{"formula": "tetragonal MgSnS₂", "sg": "P4/nmm", "xc": "r²SCAN", "mean electron mass [electron masses]": 0.62}